Simulation summary

According to DFT (r2SCAN), GaO(OH) in I41md has a net spin moment of 0.00 μB per atom.